Relaxed structures from a DFT study of the ligand transfer O* + PCl3 → O-PCl2* + Cl*, which hands Cl to a top Al atom (originally bonded to 3 O) on bare amorphous Al2O3

They can include metastable forms and reference structures, such as a clean host or a free molecule. Learned potentials proposed many of the starting structures, and made any amorphous part.

A slab (Al36Cl3H6O57P), relaxed in r2SCAN+rVV10 with the first 52 atoms held:
103
Lattice="10.3634 0 0 -0.0736 10.699 0 0 0 27.5" pbc="T T F"
H 0.559 4.656 6
H 9.607 0.713 6.199
H 5.632 10.403 6.731
O 0.467 5.129 6.829
O 9.748 10.666 6.761
H 9.216 6.821 7.071
O 5.081 10.394 7.52
H 5.85 3.325 7.611
H 1.074 0.032 7.696
O 8.667 6.339 7.703
O 9.895 2.857 7.856
O 7.309 9.059 7.923
O 7.394 1.112 8.008
O 5.21 2.731 8.013
O 2.407 3.369 8.13
Al 9.449 4.684 8.081
Al 1.776 5.05 8.104
O 2.843 6.349 8.106
Al 8.641 10.293 8.097
O 1.708 0.529 8.281
Al 1.059 2.227 8.485
Al 5.694 1.061 8.626
O 7.882 4.029 8.639
O 9.609 8.793 8.656
Al 8.473 2.212 8.85
Al 5.698 9.097 8.78
Al 8.071 7.672 8.858
O 3.776 9.044 9.201
Al 3.864 3.176 9.336
O 0.419 4.942 9.326
O 9.387 0.712 9.424
Al 3.141 7.388 9.432
O 4.031 1.361 9.509
O 6.329 7.542 9.528
Al 2.936 10.63 9.5
O 5.972 10.427 9.972
Al 6.879 4.149 10.114
O 0.801 2.328 10.245
O 5.134 4.168 10.174
Al 10.305 8.272 10.16
O 1.593 7.613 10.329
O 9.011 7.104 10.36
O 7.605 2.534 10.503
O 2.728 4.054 10.619
Al 0.226 0.58 10.739
O 4.096 6.629 10.674
Al 0.954 4.024 10.781
O 1.936 10.629 10.955
O 7.274 5.504 11.122
Al 5.875 6.843 11.183
O 9.971 9.604 11.252
Al 4.009 4.947 11.604
Al 5.889 10.112 11.678
Al 8.951 6.036 11.776
Al 8.097 1.83 11.997
O 10.146 4.614 12.002
Al 1.834 7.177 12.05
O 6.29 8.394 12.146
O 9.78 1.372 12.177
O 7.254 0.367 12.476
O 0.107 7.341 12.497
O 4.401 10.543 12.546
O 2.453 5.629 12.623
O 5.205 5.951 12.648
O 4.575 3.479 12.697
Al 2.527 10.359 12.691
O 2.549 8.517 12.923
Al 10.097 9.019 12.931
O 2.343 1.494 13.219
O 7.584 2.799 13.417
Al 0.594 1.375 13.524
O 8.531 5.835 13.5
O 0.77 10.316 13.547
Al 3.497 2.631 13.828
Al 5.922 3.262 13.846
Al 6.901 8.34 13.822
O 8.542 9.049 13.782
Al 9.89 4.636 13.887
Al 7.794 10.623 14.139
O 0 2.881 14.197
Al 4.849 0.043 14.327
Al 2.383 5.384 14.392
Al 5.106 6.058 14.367
O 5.001 1.806 14.515
O 6.275 9.858 14.594
Al 2.682 8.375 14.742
O 0.703 5.568 14.83
Al 8.731 2.628 14.88
O 2.976 3.876 14.856
O 6.08 4.653 14.914
O 3.518 6.71 14.902
O 6.44 7.077 14.861
O 3.416 9.924 14.942
Al 7.697 5.71 15.104
O 8.682 0.965 15.179
O 8.689 4.239 15.424
O 1.143 8.154 15.464
Al 0.082 6.897 15.83
O 8.755 6.793 16.085
Cl 0.414 6.321 18.081
P 8.574 6.436 18.355
Cl 8.323 8.456 18.481
Cl 8.723 6.062 20.429

A slab (Al36Cl3H6O57P), relaxed in r2SCAN+rVV10 with the first 52 atoms held:
103
Lattice="10.3634 0 0 -0.0736 10.699 0 0 0 27.5" pbc="T T F"
H 0.559 4.656 6
H 9.607 0.713 6.199
H 5.632 10.403 6.731
O 0.467 5.129 6.829
O 9.748 10.666 6.761
H 9.216 6.821 7.071
O 5.081 10.394 7.52
H 5.85 3.325 7.611
H 1.074 0.032 7.696
O 8.667 6.339 7.703
O 9.895 2.857 7.856
O 7.309 9.059 7.923
O 7.394 1.112 8.008
O 5.21 2.731 8.013
O 2.407 3.369 8.13
Al 9.449 4.684 8.081
Al 1.776 5.05 8.104
O 2.843 6.349 8.106
Al 8.641 10.293 8.097
O 1.708 0.529 8.281
Al 1.059 2.227 8.485
Al 5.694 1.061 8.626
O 7.882 4.029 8.639
O 9.609 8.793 8.656
Al 8.473 2.212 8.85
Al 5.698 9.097 8.78
Al 8.071 7.672 8.858
O 3.776 9.044 9.201
Al 3.864 3.176 9.336
O 0.419 4.942 9.326
O 9.387 0.712 9.424
Al 3.141 7.388 9.432
O 4.031 1.361 9.509
O 6.329 7.542 9.528
Al 2.936 10.63 9.5
O 5.972 10.427 9.972
Al 6.879 4.149 10.114
O 0.801 2.328 10.245
O 5.134 4.168 10.174
Al 10.305 8.272 10.16
O 1.593 7.613 10.329
O 9.011 7.104 10.36
O 7.605 2.534 10.503
O 2.728 4.054 10.619
Al 0.226 0.58 10.739
O 4.096 6.629 10.674
Al 0.954 4.024 10.781
O 1.936 10.629 10.955
O 7.274 5.504 11.122
Al 5.875 6.843 11.183
O 9.971 9.604 11.252
Al 4.009 4.947 11.604
Al 5.89 10.109 11.679
Al 8.942 6.035 11.778
Al 8.096 1.828 11.995
O 10.142 4.616 11.998
Al 1.834 7.178 12.053
O 6.294 8.393 12.147
O 9.78 1.366 12.178
O 7.255 0.365 12.474
O 0.111 7.349 12.506
O 4.4 10.536 12.548
O 2.458 5.627 12.618
O 5.209 5.95 12.647
O 4.57 3.484 12.707
Al 2.528 10.354 12.694
O 2.546 8.513 12.94
Al 10.09 9.026 12.924
O 2.346 1.486 13.223
O 7.58 2.796 13.412
Al 0.597 1.372 13.523
O 8.525 5.84 13.501
O 0.769 10.311 13.554
Al 3.496 2.629 13.835
Al 6.908 8.338 13.825
O 8.545 9.056 13.783
Al 5.923 3.27 13.853
Al 9.881 4.638 13.882
Al 7.792 10.627 14.139
O 0.003 2.879 14.19
Al 4.85 0.043 14.328
Al 2.39 5.38 14.384
Al 5.124 6.058 14.368
O 5.001 1.806 14.518
O 6.276 9.86 14.591
O 0.707 5.581 14.8
Al 2.694 8.368 14.76
Al 8.731 2.628 14.867
O 2.953 3.864 14.867
O 6.083 4.654 14.928
O 3.528 6.701 14.897
O 6.445 7.084 14.867
O 3.423 9.922 14.953
Al 7.725 5.738 15.146
O 8.677 0.969 15.183
O 8.697 4.236 15.409
O 1.183 8.143 15.548
Al 0.051 6.912 15.786
O 8.769 6.791 16.116
P 0.796 5.958 18.021
Cl 2.786 5.718 18.308
Cl 0.051 4.135 18.452
Cl 0.225 7.089 19.593

A slab (Al36Cl3H6O57P), relaxed in r2SCAN+rVV10 with the first 52 atoms held:
103
Lattice="10.3634 0 0 -0.0736 10.699 0 0 0 27.5" pbc="T T F"
H 0.559 4.656 6
H 9.607 0.713 6.199
H 5.632 10.403 6.731
O 0.467 5.129 6.829
O 9.748 10.666 6.761
H 9.216 6.821 7.071
O 5.081 10.394 7.52
H 5.85 3.325 7.611
H 1.074 0.032 7.696
O 8.667 6.339 7.703
O 9.895 2.857 7.856
O 7.309 9.059 7.923
O 7.394 1.112 8.008
O 5.21 2.731 8.013
O 2.407 3.369 8.13
Al 9.449 4.684 8.081
Al 1.776 5.05 8.104
O 2.843 6.349 8.106
Al 8.641 10.293 8.097
O 1.708 0.529 8.281
Al 1.059 2.227 8.485
Al 5.694 1.061 8.626
O 7.882 4.029 8.639
O 9.609 8.793 8.656
Al 8.473 2.212 8.85
Al 5.698 9.097 8.78
Al 8.071 7.672 8.858
O 3.776 9.044 9.201
Al 3.864 3.176 9.336
O 0.419 4.942 9.326
O 9.387 0.712 9.424
Al 3.141 7.388 9.432
O 4.031 1.361 9.509
O 6.329 7.542 9.528
Al 2.936 10.63 9.5
O 5.972 10.427 9.972
Al 6.879 4.149 10.114
O 0.801 2.328 10.245
O 5.134 4.168 10.174
Al 10.305 8.272 10.16
O 1.593 7.613 10.329
O 9.011 7.104 10.36
O 7.605 2.534 10.503
O 2.728 4.054 10.619
Al 0.226 0.58 10.739
O 4.096 6.629 10.674
Al 0.954 4.024 10.781
O 1.936 10.629 10.955
O 7.274 5.504 11.122
Al 5.875 6.843 11.183
O 9.971 9.604 11.252
Al 4.009 4.947 11.604
Al 5.889 10.111 11.679
Al 8.944 6.035 11.776
Al 8.097 1.832 11.997
O 10.143 4.617 11.994
Al 1.832 7.175 12.054
O 6.291 8.394 12.146
O 9.779 1.367 12.178
O 7.253 0.368 12.474
O 0.106 7.345 12.502
O 4.398 10.537 12.549
O 2.458 5.626 12.621
O 5.208 5.95 12.648
O 4.574 3.482 12.706
Al 2.525 10.353 12.694
O 2.542 8.511 12.941
Al 10.09 9.023 12.924
O 2.344 1.486 13.223
O 7.585 2.795 13.422
Al 0.594 1.372 13.523
O 8.523 5.823 13.498
O 0.767 10.31 13.554
Al 3.496 2.628 13.832
Al 6.903 8.342 13.824
O 8.542 9.053 13.779
Al 5.925 3.268 13.855
Al 9.888 4.64 13.873
Al 7.795 10.626 14.136
O 0.003 2.884 14.184
Al 4.848 0.042 14.329
Al 2.387 5.379 14.39
Al 5.122 6.056 14.369
O 5 1.806 14.519
O 6.277 9.863 14.593
O 0.702 5.584 14.796
Al 2.691 8.366 14.763
Al 8.741 2.625 14.877
O 2.953 3.861 14.863
O 6.087 4.654 14.928
O 3.528 6.699 14.903
O 6.447 7.083 14.863
O 3.423 9.918 14.954
Al 7.724 5.74 15.138
O 8.693 0.962 15.176
O 8.696 4.233 15.432
O 1.182 8.139 15.55
Al 0.063 6.903 15.811
O 8.777 6.774 16.114
Cl 0.177 2.86 17.744
Cl 0.86 5.981 17.951
P 9.593 4.599 18.265
Cl 9.762 4.496 20.31

A slab (Al36Cl3H6O57P), relaxed in r2SCAN+rVV10 with the first 52 atoms held:
103
Lattice="10.3634 0 0 -0.0736 10.699 0 0 0 27.5" pbc="T T F"
H 0.559 4.656 6
H 9.607 0.713 6.199
H 5.632 10.403 6.731
O 0.467 5.129 6.829
O 9.748 10.666 6.761
H 9.216 6.821 7.071
O 5.081 10.394 7.52
H 5.85 3.325 7.611
H 1.074 0.032 7.696
O 8.667 6.339 7.703
O 9.895 2.857 7.856
O 7.309 9.059 7.923
O 7.394 1.112 8.008
O 5.21 2.731 8.013
O 2.407 3.369 8.13
Al 9.449 4.684 8.081
Al 1.776 5.05 8.104
O 2.843 6.349 8.106
Al 8.641 10.293 8.097
O 1.708 0.529 8.281
Al 1.059 2.227 8.485
Al 5.694 1.061 8.626
O 7.882 4.029 8.639
O 9.609 8.793 8.656
Al 8.473 2.212 8.85
Al 5.698 9.097 8.78
Al 8.071 7.672 8.858
O 3.776 9.044 9.201
Al 3.864 3.176 9.336
O 0.419 4.942 9.326
O 9.387 0.712 9.424
Al 3.141 7.388 9.432
O 4.031 1.361 9.509
O 6.329 7.542 9.528
Al 2.936 10.63 9.5
O 5.972 10.427 9.972
Al 6.879 4.149 10.114
O 0.801 2.328 10.245
O 5.134 4.168 10.174
Al 10.305 8.272 10.16
O 1.593 7.613 10.329
O 9.011 7.104 10.36
O 7.605 2.534 10.503
O 2.728 4.054 10.619
Al 0.226 0.58 10.739
O 4.096 6.629 10.674
Al 0.954 4.024 10.781
O 1.936 10.629 10.955
O 7.274 5.504 11.122
Al 5.875 6.843 11.183
O 9.971 9.604 11.252
Al 4.009 4.947 11.604
Al 5.895 10.113 11.676
Al 8.959 6.054 11.791
Al 8.104 1.832 11.995
O 10.141 4.615 12.01
Al 1.826 7.168 12.042
O 6.3 8.391 12.137
O 9.784 1.384 12.174
O 7.256 0.373 12.481
O 0.094 7.326 12.471
O 4.399 10.541 12.528
O 2.455 5.625 12.622
O 4.577 3.466 12.666
O 5.203 5.96 12.652
Al 2.526 10.365 12.683
O 2.539 8.521 12.893
Al 10.118 9.004 12.956
O 2.345 1.51 13.202
O 7.6 2.815 13.41
Al 0.602 1.389 13.511
O 8.542 5.855 13.543
O 0.771 10.336 13.536
Al 3.505 2.632 13.815
Al 5.921 3.235 13.802
Al 6.914 8.33 13.804
O 8.548 9.048 13.796
Al 9.904 4.644 13.889
Al 7.783 10.618 14.147
O -0.006 2.878 14.21
Al 4.84 0.035 14.306
Al 2.399 5.381 14.391
Al 5.101 6.065 14.369
O 5.007 1.795 14.489
O 6.256 9.836 14.563
Al 2.655 8.387 14.71
O 3.026 3.887 14.848
O 0.718 5.551 14.827
Al 8.727 2.633 14.891
O 6.062 4.628 14.861
O 3.518 6.733 14.888
O 6.492 7.052 14.856
O 3.387 9.939 14.906
Al 7.631 5.622 15.091
O 8.621 0.979 15.206
O 1.064 8.166 15.312
O 8.7 4.253 15.443
Al 0.346 6.804 16.025
O 8.871 6.797 16.264
Cl 7.331 8.9 17.464
Cl 6.712 5.763 17.71
P 8.331 7.119 17.769
Cl 1.162 6.243 17.901

A slab (Al36Cl3H6O57P), relaxed in r2SCAN+rVV10 with the first 52 atoms held:
103
Lattice="10.3634 0 0 -0.0736 10.699 0 0 0 27.5" pbc="T T F"
H 0.559 4.656 6
H 9.607 0.713 6.199
H 5.632 10.403 6.731
O 0.467 5.129 6.829
O 9.748 10.666 6.761
H 9.216 6.821 7.071
O 5.081 10.394 7.52
H 5.85 3.325 7.611
H 1.074 0.032 7.696
O 8.667 6.339 7.703
O 9.895 2.857 7.856
O 7.309 9.059 7.923
O 7.394 1.112 8.008
O 5.21 2.731 8.013
O 2.407 3.369 8.13
Al 9.449 4.684 8.081
Al 1.776 5.05 8.104
O 2.843 6.349 8.106
Al 8.641 10.293 8.097
O 1.708 0.529 8.281
Al 1.059 2.227 8.485
Al 5.694 1.061 8.626
O 7.882 4.029 8.639
O 9.609 8.793 8.656
Al 8.473 2.212 8.85
Al 5.698 9.097 8.78
Al 8.071 7.672 8.858
O 3.776 9.044 9.201
Al 3.864 3.176 9.336
O 0.419 4.942 9.326
O 9.387 0.712 9.424
Al 3.141 7.388 9.432
O 4.031 1.361 9.509
O 6.329 7.542 9.528
Al 2.936 10.63 9.5
O 5.972 10.427 9.972
Al 6.879 4.149 10.114
O 0.801 2.328 10.245
O 5.134 4.168 10.174
Al 10.305 8.272 10.16
O 1.593 7.613 10.329
O 9.011 7.104 10.36
O 7.605 2.534 10.503
O 2.728 4.054 10.619
Al 0.226 0.58 10.739
O 4.096 6.629 10.674
Al 0.954 4.024 10.781
O 1.936 10.629 10.955
O 7.274 5.504 11.122
Al 5.875 6.843 11.183
O 9.971 9.604 11.252
Al 4.009 4.947 11.604
Al 5.883 10.123 11.676
Al 8.96 6.045 11.777
Al 8.097 1.839 12.003
O 10.144 4.612 11.999
Al 1.817 7.168 12.05
O 6.285 8.399 12.131
O 9.777 1.379 12.176
O 7.241 0.382 12.489
O 0.083 7.331 12.473
O 4.389 10.538 12.534
O 2.459 5.628 12.621
O 4.582 3.469 12.675
O 5.21 5.959 12.658
Al 2.515 10.354 12.701
O 2.511 8.513 12.927
Al 10.096 9.008 12.943
O 2.334 1.501 13.21
O 7.594 2.819 13.424
Al 0.59 1.381 13.52
O 8.536 5.83 13.509
O 0.752 10.324 13.554
Al 3.496 2.631 13.81
Al 5.916 3.243 13.827
Al 6.893 8.343 13.793
O 8.53 9.055 13.789
Al 9.913 4.643 13.872
O -0.012 2.88 14.207
Al 7.769 10.628 14.156
Al 4.827 0.039 14.313
Al 2.393 5.391 14.396
Al 5.099 6.058 14.377
O 4.998 1.798 14.497
O 6.245 9.839 14.575
O 3.018 3.89 14.837
O 0.708 5.579 14.788
O 6.496 7.055 14.849
Al 2.643 8.38 14.754
Al 8.729 2.645 14.906
O 6.077 4.64 14.895
O 3.527 6.73 14.893
O 3.372 9.943 14.905
Al 7.663 5.632 15.053
O 8.622 0.985 15.208
O 8.708 4.268 15.452
O 1.111 8.127 15.469
Al 0.341 6.743 16.096
O 8.849 6.862 16.145
P 8.014 7.974 17.014
Cl 1.137 5.85 17.84
Cl 6.797 6.626 18.048
Cl 9.383 8.491 18.448

A slab (Al36Cl3H6O57P), relaxed in r2SCAN+rVV10 with the first 52 atoms held:
103
Lattice="10.3634 0 0 -0.0736 10.699 0 0 0 27.5" pbc="T T F"
H 0.559 4.656 6
H 9.607 0.713 6.199
H 5.632 10.403 6.731
O 0.467 5.129 6.829
O 9.748 10.666 6.761
H 9.216 6.821 7.071
O 5.081 10.394 7.52
H 5.85 3.325 7.611
H 1.074 0.032 7.696
O 8.667 6.339 7.703
O 9.895 2.857 7.856
O 7.309 9.059 7.923
O 7.394 1.112 8.008
O 5.21 2.731 8.013
O 2.407 3.369 8.13
Al 9.449 4.684 8.081
Al 1.776 5.05 8.104
O 2.843 6.349 8.106
Al 8.641 10.293 8.097
O 1.708 0.529 8.281
Al 1.059 2.227 8.485
Al 5.694 1.061 8.626
O 7.882 4.029 8.639
O 9.609 8.793 8.656
Al 8.473 2.212 8.85
Al 5.698 9.097 8.78
Al 8.071 7.672 8.858
O 3.776 9.044 9.201
Al 3.864 3.176 9.336
O 0.419 4.942 9.326
O 9.387 0.712 9.424
Al 3.141 7.388 9.432
O 4.031 1.361 9.509
O 6.329 7.542 9.528
Al 2.936 10.63 9.5
O 5.972 10.427 9.972
Al 6.879 4.149 10.114
O 0.801 2.328 10.245
O 5.134 4.168 10.174
Al 10.305 8.272 10.16
O 1.593 7.613 10.329
O 9.011 7.104 10.36
O 7.605 2.534 10.503
O 2.728 4.054 10.619
Al 0.226 0.58 10.739
O 4.096 6.629 10.674
Al 0.954 4.024 10.781
O 1.936 10.629 10.955
O 7.274 5.504 11.122
Al 5.875 6.843 11.183
O 9.971 9.604 11.252
Al 4.009 4.947 11.604
Al 5.883 10.123 11.676
Al 8.96 6.045 11.777
Al 8.098 1.839 12.003
O 10.144 4.612 11.999
Al 1.817 7.168 12.05
O 6.286 8.399 12.131
O 9.777 1.379 12.176
O 7.241 0.382 12.489
O 0.083 7.331 12.473
O 4.389 10.538 12.533
O 2.459 5.628 12.621
O 4.582 3.47 12.675
O 5.21 5.959 12.657
Al 2.515 10.353 12.702
O 2.51 8.513 12.928
Al 10.095 9.009 12.942
O 2.333 1.501 13.21
O 7.594 2.82 13.424
Al 0.589 1.381 13.52
O 8.536 5.83 13.509
O 0.752 10.323 13.555
Al 3.496 2.631 13.81
Al 5.916 3.243 13.827
Al 6.893 8.344 13.793
O 8.53 9.055 13.789
Al 9.914 4.643 13.872
O -0.012 2.88 14.206
Al 7.769 10.628 14.156
Al 4.827 0.039 14.313
Al 2.394 5.391 14.396
Al 5.1 6.058 14.377
O 4.998 1.798 14.497
O 6.245 9.839 14.575
O 3.017 3.89 14.837
O 0.708 5.579 14.788
O 6.497 7.055 14.848
Al 2.644 8.38 14.755
Al 8.729 2.645 14.906
O 6.077 4.639 14.895
O 3.527 6.73 14.892
O 3.372 9.943 14.904
Al 7.663 5.632 15.053
O 8.622 0.985 15.208
O 8.708 4.268 15.453
O 1.114 8.127 15.472
Al 0.342 6.743 16.097
O 8.85 6.863 16.145
P 8.013 7.971 17.015
Cl 1.133 5.846 17.841
Cl 6.795 6.619 18.043
Cl 9.378 8.486 18.454
